First-principles data

asymmetric 26.5° grain boundary (7 -12 4)/(-13 -6 2) (Σ19) in fcc Cu by r2SCAN meta-GGA (remark: may depend on the cell's size) => areal excess volume 0.21 Å, d_min(Cu-Cu) 2.30 Å
Σ3 (111)[1-10] symmetric tilt grain boundary in bcc W, pulled along its normal at 0 K with the lateral lattice held, 30-site bicrystal 4.5 Å across at its narrowest with boundaries 14 Å apart, 450 eV cutoff, strain counted from the clean bicrystal's length by r2SCAN meta-GGA => distance between the W-W neighbours that the load stretches most (at 0% strain) 2.90 Å, largest void radius r_void to the nearest atomic center at ε = 0% 2.2 Å